DFT results

We ran HLE17 on La2FeAlO6 in I4/m (remark: not the ground state) and found that its calculated band gap is 0.00 eV.
When MgSn2WO6 in R3 is calculated with PET-OMat-S (machine-learned potential) (remark: doubtful), the elastic constant C44 is 22.88 GPa, the Poisson's ratio (Hill average) is 0.335, the longitudinal speed of sound in a polycrystal is 4.136 km/s, the transverse speed of sound in a polycrystal is 2.060 km/s and the elastic Debye temperature is 288.0 K.
When Mg2CdZn2Se5 in I-4m2 is calculated with OFR2, the electron effective mass is 0.15 m_e.
We ran mBEEF on TaNiGe2 in P4/mmm and found that its volume is 14.1 Å³/atom.
We ran GGA-PBEsol on ordered In0.5Al0.5P0.75Sb0.25 in Cm and found that its volume is 24.7 Å³/atom.
When ReTiMo2Te8 in Pmm2 is calculated with LDA, the magnetic moment is 0.00 μB/atom.
We ran r²SCAN on FrCdCl3 in Pm-3m (+2.25% shear strain between [110] and [001]) and found that its static dielectric constant is 9.8.
When GeSe2O6 in P2_1/c is calculated with r²SCAN (remark: without LO-TO splitting), the highest zone-center phonon is 856 cm-1.